First-principles data

[r²SCAN] Sc3CNS in P-3m1, no. 164: universal anisotropy index A^U = 0.12